KZn12Al [Fm-3c]
functional: r2SCAN meta-GGA
formation energy: -0.1 eV per atom

HfSe [P6̄m2, hexagonal]
functional: r2SCAN meta-GGA
formation energy: -1.3 eV per atom

CdGeTe2 [P3m1]
functional: r2SCAN+rVV10
net magnetic moment: 0.0 μB per atom

Pd₂B [P4₂/mnm, tetragonal]
functional: r2SCAN, from the Fermi surface
mean plasma frequency: 5.83 eV

Rb4Hf2(O2)F10 [C2/m]
functional: HSE06 hybrid DFT
computed least direct gap: 6.22 eV

Sc₄Ga₄Ti₇GeNb₄Sb₄O₄₈ [Cm, monoclinic]
functional: r2SCAN meta-GGA
volume: 11 Å³ per atom

Ni₅CoSi₂ [P4/mmm, tetragonal]
functional: r2SCAN meta-GGA
net magnetic moment: 0.0 μB per atom

AcZnIn [P63mc], pair: In Zn
functional: PET-MAD, in a cluster expansion on structures that the potential relaxed and DFT didn't
remark: from a poor fit and not scaled to DFT
share of antisites at 1000 K by a learned potential's cluster expansion, scaled to DFT: 50 %
ordering energy by a learned potential's cluster expansion, scaled to DFT: 12 meV per atom